Within PBE, D022 ZrAl3 is found to have a volume per atom of 17.7 A^3/atom.
Mn2ZrTiO6 (R3) was studied in MACE-MPA-0 (machine-learned potential), where its volume per atom equals 12.2 A^3/atom.
VWN2Se2 (P4/mmm) was studied in PBE+D3(BJ), where its volume per atom equals 14.0 A^3/atom.
Within PBEsol, CdInAlO4 (R3m) ((0001) in-plane biaxial strain of +1.5%) is found to have a volume per atom of 12.5 A^3/atom.
Within PBE, CsNaF2 (R-3m) is found to have a volume per atom of 20.1 A^3/atom.
Ta2NbCN2 (P3m1) was studied in PBEsol, where its volume per atom equals 10.8 A^3/atom.
Within PET-MAD-S 1.6 (machine-learned potential), Pb3GeSn2 (P3m1) is found to have a volume per atom of 36.4 A^3/atom.
L10 PtNi (P4/mmm) (at 4 GPa) was studied in WC, where its volume per atom equals 12.7 A^3/atom.
Within PET-OMAD-S (machine-learned potential), Mo6SbSe8 (R-3) is found to have a volume per atom of 20.0 A^3/atom.
Within PET-OMat-S (machine-learned potential), Ga3P2As (P3m1) is found to have a volume per atom of 21.8 A^3/atom.
B2 LiAu was studied in PBE, where its volume per atom equals 15.2 A^3/atom.
Within PBE, NaHSO4 (P2_1/c) is found to have a volume per atom of 12.5 A^3/atom.